Crystal & Symmetry & System & Method & Remark & Result & experiment \\
\hline
CuC$_{4}$N$_{2}$H$_{4}$Cl$_{2}$ & - & point defect Zn$_\text{Cu}$ in a sheet, 1 of 4 replaced & DFT (r2SCAN) & - & calculated width of the largest electronic gap close to E$_{F}$ 1.205 eV; calculated gap between the highest occupied and lowest unoccupied levels 1.205 eV & - \\
W2MoSe2Te4 & P-6m2 & - & hybrid DFT (HSE06) & - & calculated width of the largest electronic gap close to E$_{F}$ 0.374 eV; calculated gap between the highest occupied and lowest unoccupied levels 0.374 eV & - \\
Ga$_{2}$Se$_{2}$Te & I4$_{1}$md, no. 109 & point defect Ag$_\text{Ga}$, 1 of 12 replaced & DFT (r2SCAN) & doubtful: the moment doesn't fit the electron count, so bands are partly filled on this k-mesh & calculated width of the largest electronic gap close to E$_{F}$ 1.728 eV; calculated gap between the highest occupied and lowest unoccupied levels 0.000 eV & - \\
GeS2 & Fdd2 & Si substituting for S (site 2 of 3), 1 in 24 & DFT (r2SCAN) & - & calculated width of the largest electronic gap close to E$_{F}$ 1.994 eV; calculated gap between the highest occupied and lowest unoccupied levels 1.994 eV & undoped GeS2 (amorphous): optical gap 3.15 eV \\
cubic barium tin oxide & - & point defect P$_\text{Sn}$, 1 of 8 replaced & hybrid DFT (HSE06) & - & calculated width of the largest electronic gap close to E$_{F}$ 1.957 eV; calculated gap between the highest occupied and lowest unoccupied levels 0.000 eV & undoped BaSnO3 (perovskite, Pm-3m): band gap 3.1 eV \\
barium lead osmium oxide BaPbOsO$_{6}$ & P312, no. 149 & - & DFT (r2SCAN) & - & calculated width of the largest electronic gap close to E$_{F}$ 0.634 eV; calculated gap between the highest occupied and lowest unoccupied levels 0.634 eV & - \\
rutile titania & - & point defect Re$_\text{Ti}$, 1 of 16 replaced & hybrid DFT (HSE06) & doubtful & calculated width of the largest electronic gap close to E$_{F}$ 1.739 eV & undoped TiO2 (rutile, P42/mnm): band gap 3.0 eV \\
Ga$_{2}$BaSe$_{2}$Te$_{2}$ & Cccm, no. 66 & - & DFT (r2SCAN) & - & calculated width of the largest electronic gap close to E$_{F}$ 1.404 eV; calculated gap between the highest occupied and lowest unoccupied levels 1.404 eV & - \\
SnMgPAs & I2$_{1}$2$_{1}$2$_{1}$, no. 24 & point defect Te$_\text{As}$, 1 of 8 replaced & hybrid DFT (HSE06) & - & calculated width of the largest electronic gap close to E$_{F}$ 1.382 eV; calculated gap between the highest occupied and lowest unoccupied levels 0.000 eV & - \\
Na2TiTeO6 & R3 & - & DSH & - & calculated width of the largest electronic gap close to E$_{F}$ 6.145 eV; calculated gap between the highest occupied and lowest unoccupied levels 6.145 eV & - \\
BiTeO4 & Cc & - & MS0 & - & calculated width of the largest electronic gap close to E$_{F}$ 2.833 eV; calculated gap between the highest occupied and lowest unoccupied levels 2.833 eV & - \\
KNaMg$_{2}$Bi$_{2}$ intermetallic & P4mm, no. 99 & - & hybrid DFT (HSE06) & - & calculated width of the largest electronic gap close to E$_{F}$ 0.702 eV; calculated gap between the highest occupied and lowest unoccupied levels 0.702 eV & - \\